ZnBe3O4 (space group I-42m, #121) was studied in AFQMC on cohesion (against r2SCAN), where its ΔE_coh (AFQMC − DFT) equals -0.09 eV per atom. Within AFQMC on cohesion (against r2SCAN), ScB3O6 (space group C2, #5) is found to have a ΔE_coh (AFQMC − DFT) of -0.09 eV per atom.